Task: estimate the r2SCAN meta-GGA result for C on Si's site near the interface of nitrided SiO2 on the polar faces of 4H-SiC (5.6 Å into the amorphous SiO2 from interface 2, the C face, (000-1), of 4H-SiC against nitrided SiO2, at a site bonded to 4 O) (remark: one site in one model; shallow levels aren't counted).
Answer: stable charge across the gap of 4H-SiC 0.00 e

Q: What does HISS give for a complex of added hydrogen and a trivalent carbon center (back-bonded to three Si) near the interface in Al2O3-covered 4H-SiC(0001) (1.0 Å from the Al2O3/4H-SiC(000-1) C-face interface (interface 2), on the 4H-SiC side) (remark: one site in one model; shallow levels aren't counted; a lower structure may be missing; a lower state of another sort isn't counted)?
A: The stable charge across the gap of 4H-SiC is 0.00 e.